rigid-ion Morse (force field) gives BaCa2SiO5 in No. 111 (remark: doubtful: the cell and its end members may not have kept one structure) an energy of mixing from Ba3SiO5 and Ca3SiO5 in the P-43m structure of 67.08 meV/atom.